Calculated properties

Mg2NbS2F3 (P-6m2) by DFT-r2SCAN → E_form -2.65 eV per atom
cubic gadolinium pyrogermanate by DFT-r2SCAN → theoretical density 7.58 g/cm^3, decomposition energy ΔEd (compound minus competing phases) 10 meV/atom, cohesive energy Ec 6.02 eV per atom [experiment: Gd2Ge2O7 (phase not stated): density = 6.7 g/cm³]
rhombohedral ordered W0.25Mo0.75Te2(11-20) slab (R3m) by r2SCAN+rVV10 (remark: perhaps lowered by a distortion) → surface energy γ 0.98 J/m2
GaAlSe3 (Cc) by r2SCAN+rVV10 → V/N 24.8 A^3/atom
tetragonal Pd4AuO5 (P4_2/m) by DFT-r2SCAN → theoretical density 8.98 g/cm^3, decomposition energy ΔEd (compound minus competing phases) 54 meV/atom, cohesive energy Ec 3.85 eV per atom, N(EF) 0.17 per eV per atom
hexagonal ScInS2 (P6_3/mmc) by DFT-HSE06 → computed direct gap Eg^dir 2.21 eV, theoretical density 4.11 g/cm^3, decomposition energy ΔEd (compound minus competing phases) 50 meV/atom
rhombohedral AlSi2P (R3m), temperature: 300, grain: 20 by r2SCAN+rVV10 → lattice thermal conductivity along [001] at 300 K obtained by solving the BTE with r2SCAN force constants 79.01 W m-1 K-1
YZr2N3 (I4/mmm), spin-orbit: if heavy by linear response in r2SCAN → λep 0.83
Li4ScTi3O8 (P-4m2) by r2SCAN, for the best-conducting or the mean polarisation → lowest plasmon energy for the electric field along the most conductive direction or averaged over directions 2.08 eV
Sn3Ta4O13 (R3m), (0001) surface by DFT-r2SCAN → surface energy γ 0.78 J/m2
tetragonal Pr2Fe2O3Te2 (I4/mmm) by DFT-r2SCAN → G-modulus 43 GPa, E-modulus 109 GPa
orthorhombic Cs4Mg3Cl2F8 (Cmce) by DFT-HSE06 → computed direct gap Eg^dir 6.97 eV, computed fundamental gap including spin–orbit effects 6.96 eV